First-principles data

We ran r²SCAN on CsBeF3 in Pnma and found that its electron mass (along c) is 0.47 m_e, its electron mass (along b) is 0.56 m_e and its electron mass (along a) is 0.57 m_e.
We ran r²SCAN+rVV10 on Ca2Pb3SnTe6 in C2/m, No. 12 and found that its mean Bader basin volume (Ca) is 15.0 Å³, its mean Bader basin volume (Pb) is 27.4 Å³, its mean Bader basin volume (Sn) is 25.8 Å³ and its mean Bader basin volume (Te) is 43.4 Å³.